## CaPdO3 [Cmcm, No. 63]
r²SCAN results
formation enthalpy: -1.68 eV/atom